DFT results

We ran RPBE//rev-vdW-DF2 on the reaction CH2C(O)CHCC* → CCCHCO* + CH2* on Ru(10-11) and found that its E$_{a}$ from the adsorbed reactant is 1.04 eV.
We ran RPBE//rev-vdW-DF2 on the Mo(PF$_{2}$)$_{2}$(PF$_{3}$)$_{2}$* fragmentation step giving Mo(PF$_{2}$)(PF$_{3}$)$_{2}$* + PF$_{2}$* on an Mo(110) slab (remark: an earlier saddle may be higher) and found that its E$_{a}$ from the adsorbed reactant is 0.59 eV.